compound & system & functional & remark & relative energy of the transition structure (zero: neutral passivated defect alone + gaseous H2) [eV] \\
\hline
onefold-coordinated O atom bonded to a single Hf near the interface of amorphous HfO2 on monolayer MoS2 & 1.4 Å into the amorphous HfO2 from interface 1, total charge 0, reaction: O-H + H′2 → O-H′ + HH′ & r²SCAN+rVV10 & one path at one site in one model; more than one step, with one saddle converged; not checked against measurements & 1.46 \\